Calculated properties

With r²SCAN, we obtain for ZrGeTe [P4/nmm] (structure optimized with r2SCAN) a Sharvin conductance per unit area through the (001) plane of 0.0742 ×10¹⁵ S/m², a Sharvin conductance per unit area through the (100) plane of 0.302 ×10¹⁵ S/m², a Sharvin conductance per unit area through the (110) plane of 0.279 ×10¹⁵ S/m², a Sharvin conductance per unit area through the (101) plane of 0.286 ×10¹⁵ S/m² and a Sharvin conductance per unit area through the (111) plane of 0.271 ×10¹⁵ S/m². Calculations on Cu2HfIn intermetallic [Fm-3m] with RPBE (remark: not checked against measurements) yield a Sharvin conductance per unit area through the (001) plane of 0.550 ×10¹⁵ S/m², a Sharvin conductance per unit area through the (110) plane of 0.581 ×10¹⁵ S/m², a Sharvin conductance per unit area through the (111) plane of 0.615 ×10¹⁵ S/m² and a ⟨G/A⟩ in the ballistic limit, averaged over all plane normals of 0.584 ×10¹⁵ S/m². With r²SCAN, we obtain for CaMg2 intermetallic [P63/mmc] (structure optimized with r2SCAN) a Sharvin conductance per unit area through the (0001) plane of 0.426 ×10¹⁵ S/m², a Sharvin conductance per unit area through the (10-10) plane of 0.416 ×10¹⁵ S/m², a Sharvin conductance per unit area through the (11-20) plane of 0.436 ×10¹⁵ S/m² and a Sharvin conductance per unit area through the (10-11) plane of 0.438 ×10¹⁵ S/m². With LAK, we obtain for LaNi2Al3 intermetallic [Cmcm] (crystal structure from r²SCAN, lattice constants ordered c < b < a) a Sharvin conductance per unit area through the (001) plane of 0.331 ×10¹⁵ S/m², a Sharvin conductance per unit area through the (100) plane of 0.424 ×10¹⁵ S/m², a Sharvin conductance per unit area through the (010) plane of 0.363 ×10¹⁵ S/m², a Sharvin conductance per unit area through the (110) plane of 0.395 ×10¹⁵ S/m², a Sharvin conductance per unit area through the (101) plane of 0.348 ×10¹⁵ S/m² and a Sharvin conductance per unit area through the (011) plane of 0.325 ×10¹⁵ S/m². With HSE06, we obtain for body-centered cubic Nb (structure optimized with r2SCAN) a Sharvin conductance per unit area through the (001) plane of 1.90 ×10¹⁵ S/m², a Sharvin conductance per unit area through the (110) plane of 1.83 ×10¹⁵ S/m² and a Sharvin conductance per unit area through the (111) plane of 1.84 ×10¹⁵ S/m². Calculations on CsCl-type NiAl with r²SCAN (VASP) (remark: not checked against measurements) yield a Sharvin conductance per unit area through the (001) plane of 0.985 ×10¹⁵ S/m², a Sharvin conductance per unit area through the (110) plane of 1.03 ×10¹⁵ S/m², a Sharvin conductance per unit area through the (111) plane of 1.08 ×10¹⁵ S/m² and a ⟨G/A⟩ in the ballistic limit, averaged over all plane normals of 1.03 ×10¹⁵ S/m². With HSE06, we obtain for CaNi2As2 (calcium nickel arsenide) [I4/mmm] (structure optimized with r2SCAN) a Sharvin conductance per unit area through the (001) plane of 0.688 ×10¹⁵ S/m², a Sharvin conductance per unit area through the (100) plane of 0.555 ×10¹⁵ S/m², a Sharvin conductance per unit area through the (110) plane of 0.545 ×10¹⁵ S/m², a Sharvin conductance per unit area through the (101) plane of 0.587 ×10¹⁵ S/m² and a Sharvin conductance per unit area through the (111) plane of 0.564 ×10¹⁵ S/m². With r²SCAN, we obtain for NiP3 [Im-3] (r2SCAN structure) a Sharvin conductance per unit area through the (001) plane of 0.337 ×10¹⁵ S/m², a Sharvin conductance per unit area through the (110) plane of 0.358 ×10¹⁵ S/m² and a Sharvin conductance per unit area through the (111) plane of 0.362 ×10¹⁵ S/m². With HSE06, we obtain for L12 NaPb3 (structure optimized with r2SCAN) a Sharvin conductance per unit area through the (001) plane of 0.693 ×10¹⁵ S/m², a Sharvin conductance per unit area through the (110) plane of 0.749 ×10¹⁵ S/m² and a Sharvin conductance per unit area through the (111) plane of 0.761 ×10¹⁵ S/m². Calculations on RhTe (rhodium telluride) [P63/mmc] with r²SCAN + spin-orbit coupling (remark: not checked against measurements) yield a Sharvin conductance per unit area through the (0001) plane of 0.835 ×10¹⁵ S/m², a Sharvin conductance per unit area through the (10-10) plane of 0.626 ×10¹⁵ S/m², a Sharvin conductance per unit area through the (11-20) plane of 0.641 ×10¹⁵ S/m², a Sharvin conductance per unit area through the (10-11) plane of 0.672 ×10¹⁵ S/m² and a ⟨G/A⟩ in the ballistic limit, averaged over all plane normals of 0.685 ×10¹⁵ S/m². With LAK, we obtain for LiCu2Ge (lithium copper germanide) [Fm-3m] (remark: not checked against measurements) a Sharvin conductance per unit area through the (001) plane of 0.801 ×10¹⁵ S/m², a Sharvin conductance per unit area through the (110) plane of 0.787 ×10¹⁵ S/m², a Sharvin conductance per unit area through the (111) plane of 0.806 ×10¹⁵ S/m² and a ⟨G/A⟩ in the ballistic limit, averaged over all plane normals of 0.797 ×10¹⁵ S/m². Calculations on Rb2LaNb2O7 [Cmcm] (r2SCAN structure, axes c < b < a) with LAK yield a Sharvin conductance per unit area through the (001) plane of 0.199 ×10¹⁵ S/m², a Sharvin conductance per unit area through the (100) plane of 0.00179 ×10¹⁵ S/m², a Sharvin conductance per unit area through the (010) plane of 0.192 ×10¹⁵ S/m², a Sharvin conductance per unit area through the (110) plane of 0.186 ×10¹⁵ S/m², a Sharvin conductance per unit area through the (101) plane of 0.192 ×10¹⁵ S/m² and a Sharvin conductance per unit area through the (011) plane of 0.192 ×10¹⁵ S/m². With r²SCAN, we obtain for Hf2Si [I4/mcm] (remark: not checked against measurements) a Sharvin conductance per unit area through the (001) plane of 0.505 ×10¹⁵ S/m², a Sharvin conductance per unit area through the (100) plane of 0.272 ×10¹⁵ S/m², a Sharvin conductance per unit area through the (110) plane of 0.268 ×10¹⁵ S/m², a Sharvin conductance per unit area through the (101) plane of 0.445 ×10¹⁵ S/m², a Sharvin conductance per unit area through the (111) plane of 0.406 ×10¹⁵ S/m² and a ⟨G/A⟩ in the ballistic limit, averaged over all plane normals of 0.368 ×10¹⁵ S/m². With r²SCAN, we obtain for Ta2B (tantalum boride) [I4/mcm] (structure optimized with r2SCAN) (remark: the lattice has imaginary phonons at 295 K in one or more functionals) a Sharvin conductance per unit area through the (001) plane of 0.805 ×10¹⁵ S/m², a Sharvin conductance per unit area through the (100) plane of 0.479 ×10¹⁵ S/m², a Sharvin conductance per unit area through the (110) plane of 0.461 ×10¹⁵ S/m², a Sharvin conductance per unit area through the (101) plane of 0.729 ×10¹⁵ S/m² and a Sharvin conductance per unit area through the (111) plane of 0.669 ×10¹⁵ S/m². Calculations on NiPdTe [Pnma] (r2SCAN structure, axes b < c < a) with LAK yield a Sharvin conductance per unit area through the (001) plane of 0.402 ×10¹⁵ S/m², a Sharvin conductance per unit area through the (100) plane of 0.393 ×10¹⁵ S/m², a Sharvin conductance per unit area through the (010) plane of 0.576 ×10¹⁵ S/m², a Sharvin conductance per unit area through the (110) plane of 0.536 ×10¹⁵ S/m², a Sharvin conductance per unit area through the (101) plane of 0.397 ×10¹⁵ S/m² and a Sharvin conductance per unit area through the (011) plane of 0.520 ×10¹⁵ S/m². Calculations on Lu6MoSb2 [P-62m] (r2SCAN structure) with LAK (remark: without dispersion, so weakly bound layers or chains may lie too far apart) yield a Sharvin conductance per unit area through the (0001) plane of 0.0484 ×10¹⁵ S/m², a Sharvin conductance per unit area through the (10-10) plane of 0.0779 ×10¹⁵ S/m², a Sharvin conductance per unit area through the (11-20) plane of 0.0795 ×10¹⁵ S/m² and a Sharvin conductance per unit area through the (10-11) plane of 0.0579 ×10¹⁵ S/m². Calculations on MgRh6P4 (magnesium rhodium phosphide) [P-6m2] (structure optimized with r2SCAN) with r²SCAN + spin-orbit coupling yield a Sharvin conductance per unit area through the (0001) plane of 0.290 ×10¹⁵ S/m², a Sharvin conductance per unit area through the (10-10) plane of 0.300 ×10¹⁵ S/m², a Sharvin conductance per unit area through the (11-20) plane of 0.303 ×10¹⁵ S/m² and a Sharvin conductance per unit area through the (10-11) plane of 0.304 ×10¹⁵ S/m². Calculations on LaAg2 intermetallic [Imma] (r2SCAN-relaxed structure, a < b < c) with PBEsol yield a Sharvin conductance per unit area through the (111) plane of 0.517 ×10¹⁵ S/m². Calculations on LaNiP (lanthanum nickel phosphide) [P63/mmc] (structure optimized with r2SCAN) with LAK yield a Sharvin conductance per unit area through the (0001) plane of 0.160 ×10¹⁵ S/m², a Sharvin conductance per unit area through the (10-10) plane of 0.325 ×10¹⁵ S/m², a Sharvin conductance per unit area through the (11-20) plane of 0.325 ×10¹⁵ S/m² and a Sharvin conductance per unit area through the (10-11) plane of 0.319 ×10¹⁵ S/m². With r²SCAN, we obtain for CsHgBr3 (cesium mercury bromide) [Pm-3m] (structure optimized with r2SCAN) (remark: without dispersion, so weakly bound layers or chains may lie too far apart) a Sharvin conductance per unit area through the (001) plane of 0.0491 ×10¹⁵ S/m², a Sharvin conductance per unit area through the (110) plane of 0.0556 ×10¹⁵ S/m² and a Sharvin conductance per unit area through the (111) plane of 0.0564 ×10¹⁵ S/m². With HSE06, we obtain for filled skutterudite BaPt4Ge12 (structure optimized with r2SCAN) a Sharvin conductance per unit area through the (001) plane of 0.375 ×10¹⁵ S/m², a Sharvin conductance per unit area through the (110) plane of 0.378 ×10¹⁵ S/m² and a Sharvin conductance per unit area through the (111) plane of 0.380 ×10¹⁵ S/m². Calculations on β-WB [Cmcm] (relaxed using the r2SCAN functional, c the shortest axis and b the longest) with HSE06 yield a Sharvin conductance per unit area through the (111) plane of 1.03 ×10¹⁵ S/m². With r²SCAN, we obtain for ZrP2 (zirconium phosphide) [Pnma] (r²SCAN meta-GGA geometry, axes labelled c, a, b from longest to shortest) a Sharvin conductance per unit area through the (001) plane of 0.0874 ×10¹⁵ S/m², a Sharvin conductance per unit area through the (100) plane of 0.171 ×10¹⁵ S/m², a Sharvin conductance per unit area through the (010) plane of 0.141 ×10¹⁵ S/m², a Sharvin conductance per unit area through the (110) plane of 0.152 ×10¹⁵ S/m², a Sharvin conductance per unit area through the (101) plane of 0.151 ×10¹⁵ S/m² and a Sharvin conductance per unit area through the (011) plane of 0.138 ×10¹⁵ S/m². With LAK, we obtain for BaAl2Si2 (barium aluminum silicide) [Pnma] (r²SCAN meta-GGA geometry, axes labelled c, a, b from longest to shortest) (remark: its Fermi surface is small, so slight doping could change this greatly) a Sharvin conductance per unit area through the (111) plane of 0.0240 ×10¹⁵ S/m².